crystal, symmetry, method, density of states within about 0.2 eV of the Fermi energy [states/eV per atom]
Au₂AgInSb, P3m1, MS-PBEl, 0.358